Within PBE, hexagonal Au<sub>2</sub>InZn (P-6m2) (at p = 0.5 GPa) is found to have a DOS near E<sub>F</sub> (about ±0.4 eV) of 0.342 states/eV per atom.
Within rigid-ion Morse (force field), orthorhombic GeO<sub>6</sub>Si<sub>2</sub> (C222) (at p = 3 GPa) is found to have an average volume per atom of 14.6 Å3/atom.
orthorhombic MnScVZr (Pmmm) was studied in PW91 (remark: not the ground state), where its total magnetic moment per atom equals 1.03 Bohr magnetons per atom.
Within PET-OMat-S (machine-learned potential), tetragonal CrN<sub>2</sub>Ti (P4/mmm) (-3% [001] uniaxial strain) is found to have an E<sub>strain</sub> of 13.24 meV per atom and an applied uniaxial stress (σ > 0 for tension) of -16.41 GPa.
ScTaO4 (Cmc21) (-1.5% uniaxial strain along [010]) was studied in r²SCAN, where its maximum distance from Sc to its first-shell neighbors equals 2.545 angstrom and its avg. transverse strain ε<sub>T</sub> equals 0.372 %.
orthorhombic ordered Sn<sub>0.25</sub>Si<sub>0.75</sub>O<sub>2</sub> (Cmmm) was studied in r²SCAN (remark: doubtful: it includes the strain energy of another functional's geometry), where its heat of formation equals -2.56 eV atom⁻¹.
Within PET-MAD-S 1.6 (machine-learned potential), cubic AuGeSc (F-43m) is found to have a K<sub>0</sub> of 100 GPa.
monoclinic ordered In<sub>0.2</sub>Ga<sub>0.8</sub>As<sub>0.5</sub>Sb<sub>0.5</sub> (Cm) (+1% biaxial strain parallel to (001)) was studied in PBEsol, where its average volume per atom equals 27.0 Å3/atom.
Ta4OsFe2Ir (R-3m) (-1.2% uniaxial strain along [0001]) was studied in PET-OMat-S (machine-learned potential), where its average volume per atom equals 15.6 Å3/atom.
Within r²SCAN, monoclinic GeSiW (C2/m) (+1.2% biaxial strain parallel to (010)) is found to have a maximum distance from Ge to its first-shell neighbors of 2.823 angstrom and a strain perpendicular to the (010) plane of -0.599 %.
Within HSE06@PBE, cubic Li<sub>2</sub>O<sub>4</sub>W (Fd-3m) is found to have a calculated direct gap E<sub>g</sub>,dir of 6.544 eV.
Within PET-OMat-S (machine-learned potential), triclinic ordered In<sub>0.25</sub>Ga<sub>0.5</sub>Al<sub>0.25</sub>Sb (P1) (P1 chemical order, 80% hetero-pairs) is found to have an isotropic shear modulus μ (Hill approximation) of 24.50 GPa, a polycrystalline Young's modulus (Hill) of 61.89 GPa, a maximum zone-centre phonon frequency ω<sub>max</sub> of the modelled cell of 291.3 cm⁻¹ and an energy per atom referenced to the Cm atomic arrangement of -1.161 meV per atom.
Within PBE, LaYTa2O8 (C2) (+0.75% biaxial strain in the (001) plane) is found to have an average volume per atom of 13.4 Å3/atom.
hexagonal MoN<sub>2</sub>V (P-6m2) was studied in optB88-vdW, where its DOS near E<sub>F</sub> (about ±0.2 eV) equals 0.501 states/eV per atom and its avg. Fermi velocity v<sub>F</sub> equals 3.987 10⁵ m/s.
monoclinic Cu<sub>5</sub>Ir (C2/m) was studied in PBE, where its DOS near E<sub>F</sub> (about ±0.2 eV) equals 0.570 states/eV per atom.
CdSnGe2O4 (I4mm) was studied in r2SCAN+rVV10 (remark: doubtful: it includes the strain energy of another functional's geometry), where its heat of formation equals -1.20 eV atom⁻¹.